At the PBEsol level, InPO4 (I-4, #82) shows an electron effective mass of 0.62 m_e. At the HSE06 level, Nb2Ni2SiGe (Imma) shows a bulk modulus of 213 GPa. At the PBEsol level, BaZn2Ni (R-3m, #166) (remark: without LO-TO splitting) shows a highest zone-center phonon of 213 cm-1. According to r²SCAN, YAgSeS (P3m1, #156) (3 + 3 superlattice) has a mean electronic relative permittivity of 6.622, a long-wavelength refractive index (mean over directions) of 2.573 and a birefringence (extraordinary less ordinary index) of -0.012.